DFT results

Co interstitial in a-CaMgSi2O6, charge state +1, EF at midgap, averaged over the lowest-energy site of each cell by DD-PBE0 on r2SCAN geometries (remark: not checked against measurements; a learned potential made the glass; the glass settled further in some cells) => solution energy (against a free Co atom) -2.63 eV
gaseous tBuI, name: tert-butyl iodide by binary-encounter-Bethe (BEB) theory on Hartree-Fock orbitals with an ωB97M-V threshold (remark: not checked against measurements) => total electron-impact ionization cross section at 10 eV 0.560 Å², total electron-impact ionization cross section at 12 eV 1.69 Å², total electron-impact ionization cross section at 15 eV 3.53 Å², total electron-impact ionization cross section at 20 eV 7.12 Å², total electron-impact ionization cross section at 30 eV 12.0 Å², total electron-impact ionization cross section at 50 eV 15.7 Å²